Calculated properties

## Si on C's site near the interface of nitrided SiO2 on the polar faces of 4H-SiC, 0.7 Å into the 4H-SiC from interface 1, the Si face, (0001), of 4H-SiC against nitrided SiO2, at a site bonded to 4 Si
DFT (r2SCAN) results
remark: one site in one model; includes a wider rearrangement of the stack; the same calculation in HSE06 missed its lab check
disproportionation energy U_eff for 2 D^q → D^(q+1) + D^(q−1), q = +1: 1.42 eV

## oxygen vacancy (V_O) close to the interface of ZnO(11$\bar{2}$0) with amorphous Al$_{2}$O$_{3}$, 4.2 Å into the amorphous Al2O3 from interface 2, at a site bonded to 3 Al
DFT (r2SCAN) results
remark: one site in one model; not converged with the cell's size; a lower structure may be missing; the same calculation in HSE06 missed its lab check
disproportionation energy U_eff for 2 D^q → D^(q+1) + D^(q−1), q = +1: -2.39 eV

## near-interface Ga vacancy, SiO$_{2}$ on the polar faces of Al$_{0.25}$Ga$_{0.75}$N, 1.2 Å into the Al0.25Ga0.75N from interface 2, the N face, (000-1), of Al0.25Ga0.75N against SiO2, at a site bonded to 4 N
TASK results
remark: one site in one model; the defect moves or rebonds away from this site; includes a wider rearrangement of the stack; not converged with the cell's size; the same calculation in HSE06 missed its lab check
disproportionation energy U_eff for 2 D^q → D^(q+1) + D^(q−1), q = +3: 0.82 eV
disproportionation energy U_eff for 2 D^q → D^(q+1) + D^(q−1), q = +2: 0.91 eV
disproportionation energy U_eff for 2 D^q → D^(q+1) + D^(q−1), q = 0: -0.05 eV
disproportionation energy U_eff for 2 D^q → D^(q+1) + D^(q−1), q = -1: 0.11 eV

## an In vacancy near the interface of pseudomorphic In0.5Ga0.5As on InP(001), 8.1 Å into the In0.5Ga0.5As from interface 1, at a site bonded to 4 As
HISS results
remark: one site in one model; the defect moves or rebonds away from this site; the same calculation in HSE06 missed its lab check
disproportionation energy U_eff for 2 D^q → D^(q+1) + D^(q−1), q = -1: 0.30 eV

## vacant O site near the junction of Si$_{2}$N$_{2}$O with the (001) surface of Si, 1.9 Å into the amorphous Si2N2O from interface 1, at a site bonded to 2 Si
TASK results
remark: one site in one model; the same calculation in HSE06 missed its lab check
disproportionation energy U_eff for 2 D^q → D^(q+1) + D^(q−1), q = +1: -2.60 eV

## single oxygen vacancy near the interface between (100)-oriented orthorhombic HfO$_{2}$ and the amorphous Al$_{2}$O$_{3}$ beneath it, 0.8 Å into the orthorhombic HfO2 from interface 1, at a site bonded to 1 Al + 2 Hf
DFT (r2SCAN) results
remark: one site in one model; the same calculation in HSE06 missed its lab check
disproportionation energy U_eff for 2 D^q → D^(q+1) + D^(q−1), q = +1: 0.22 eV

## gallium vacancy in the vicinity of the interface between a pseudomorphic Al$_{0.5}$Ga$_{0.5}$N layer and GaN(0001), 4.1 Å into the Al0.5Ga0.5N from interface 1, the Ga face, (0001), of GaN against Al0.5Ga0.5N, at a site bonded to 4 N
TASK results
remark: one site in one model; the same calculation in HSE06 missed its lab check
disproportionation energy U_eff for 2 D^q → D^(q+1) + D^(q−1), q = -1: 0.46 eV
disproportionation energy U_eff for 2 D^q → D^(q+1) + D^(q−1), q = -2: 0.34 eV

## an interstitial O2 molecule in amorphous In-Ga-Zn oxide (In:Ga:Zn = 3:1:1), at a site beside a void where it rests at charge 0 as a triplet O2 molecule, with O bonded to no metal, and O bonded to no metal
DD-PBE0 results
remark: a learned potential made the glass; not checked against measurements, and a related check on crystals missed; one site in one model; includes a lasting rearrangement of the glass
effective U of the defect: -0.32 eV

## N on Si's site near the interface of pseudomorphic Si0.75Ge0.25 on Si(001), 3.7 Å into the Si from interface 1, at a site bonded to 4 Si
HISS results
remark: one site in one model; the same calculation in HSE06 missed its lab check
disproportionation energy U_eff for 2 D^q → D^(q+1) + D^(q−1), q = 0: 0.72 eV

## an O vacancy near the interface of HfO2 on Ge(001), 0.4 Å into the amorphous HfO2 from interface 1, the upper (001) face of Ge against HfO2, at a site bonded to 2 Ge + 1 Hf
HISS results
remark: one site in one model; a nearby site is lower; a lower state of another sort isn't counted; includes a wider rearrangement of the stack; the carrier is trapped on other atoms nearby; a lower structure may be missing; a broken-symmetry spin state; the same calculation in HSE06 missed its lab check
disproportionation energy U_eff for 2 D^q → D^(q+1) + D^(q−1), q = +1: -0.40 eV

## N replacing O near the interface of an amorphous HfO$_{2}$ layer on amorphous InGaZn$_{4}$O$_{7}$, 0.2 Å into the amorphous InGaZn4O7 from interface 2, at a site bonded to 2 Hf + 1 Zn
DFT (r2SCAN) results
remark: one site in one model; the same calculation in HSE06 missed its lab check
disproportionation energy U_eff for 2 D^q → D^(q+1) + D^(q−1), q = +1: 0.23 eV
disproportionation energy U_eff for 2 D^q → D^(q+1) + D^(q−1), q = 0: 0.35 eV

## O interstitial near the HfO$_{2}$/GaN(0001) interface, 1.0 Å into the amorphous HfO2 from interface 1, the Ga face, (0001), of GaN against HfO2, bonded to 2 Ga + 1 N at charge +2, bonded to 1 Ga + 2 Hf at charge -2
hybrid DFT (HSE06) results
remark: one site in one model; the defect moves or rebonds away from this site; its depth differs with its charge; this method missed its lab check
disproportionation energy U_eff for 2 D^q → D^(q+1) + D^(q−1), q = +1: -0.18 eV

## interstitial O near the interface of amorphous Al2O3 on amorphous InGaZnO4, 1.5 Å into the amorphous InGaZnO4 from interface 2, bonded to 1 In + 2 O at charge +2, bonded to 1 Al + 1 Ga + 1 In + 1 Zn at charge -2
hybrid DFT (HSE06) results
remark: one site in one model; not converged with the cell's size; this method missed its lab check
disproportionation energy U_eff for 2 D^q → D^(q+1) + D^(q−1), q = +1: 0.96 eV

## O vacancy near the interface of SiO2 on Si3N4 (model 2), 3.2 Å into the amorphous SiO2 from interface 1, at a site bonded to 2 Si
TASK results
remark: one site in one model; the same calculation in HSE06 missed its lab check
disproportionation energy U_eff for 2 D^q → D^(q+1) + D^(q−1), q = +1: -1.38 eV
disproportionation energy U_eff for 2 D^q → D^(q+1) + D^(q−1), q = 0: 5.08 eV

## interstitial O$_{2}$ molecule in a-InGaZnO of composition In:Ga:Zn = 5:1:3, mean over sites beside voids
HISS results
remark: a learned potential made the glass; not checked against measurements, and a related check on crystals missed
effective U of the defect: 0.60 eV

## C at an interstitial site near the interface between (0001)-oriented 4H-SiC and its Al$_{2}$O$_{3}$ overlayer, 4.4 Å into the 4H-SiC from interface 1, the Si face, (0001), of 4H-SiC against Al2O3, bonded to 1 C + 2 Si at charge +2, bonded to 1 C + 3 Si at charge -2
hybrid DFT (HSE06) results
remark: one site in one model; this method missed its lab check
disproportionation energy U_eff for 2 D^q → D^(q+1) + D^(q−1), q = +1: 0.68 eV
disproportionation energy U_eff for 2 D^q → D^(q+1) + D^(q−1), q = 0: 0.64 eV
disproportionation energy U_eff for 2 D^q → D^(q+1) + D^(q−1), q = -1: 0.53 eV